Simulation summary

BaCaAg4 (Pmmm), 1 + 1 superlattice by r2SCAN => mean Ca–neighbor distance (12 nearest neighbors) 3.394 Å